First-principles data

rhombohedral ordered K0.5Rb1.5SeBr3Cl3 [R3m]
functional: r2SCAN+D3(BJ)
remark: doubtful: the cell and its end members may not have kept one structure
energy of mixing from K2SeBr3Cl3 and Rb2SeBr3Cl3 in the R-3m structure: 0.411 meV/atom

rhombohedral ordered Rb0.5K1.5SeBr3Cl3 [R3m]
functional: r2SCAN+rVV10
remark: doubtful: it includes the strain energy of another functional's geometry
energy of mixing from K2SeBr3Cl3 and Rb2SeBr3Cl3 in the R-3m structure: 0.367 meV/atom